At the TASK on r2SCAN geometries level, Zr-doped InP (F-43m, 6.1×10²⁰ cm⁻³, 3.12% of In sites substituted) (q = 0 dopants in a periodic supercell, undoped-host r2SCAN+rVV10 lattice parameters, -42m site symmetry, scalar-relativistic) (remark: not checked against measurements; another form is close in energy, and other methods may prefer it) shows a calculated mean position of the majority-spin Zr d level in the band gap with respect to the valence band top of 1.52 eV, a calculated lower band edge of the majority-channel Zr d gap level with respect to the VBM of 1.46 eV, a calculated upper band edge of the in-gap Zr d level (majority spin) above the VB edge of 1.57 eV, an occupation of the in-gap Zr d level in the majority-spin channel of 100 % and a localization on Zr of the majority-spin Zr d level in the gap of 66 %.